Q: What does hybrid DFT (HSE06) give for tetragonal Pt4CuAl3 (#123) (same cell size and shape as Ni4CuAl3)?
A: The calculated E_gap is 0.0 eV.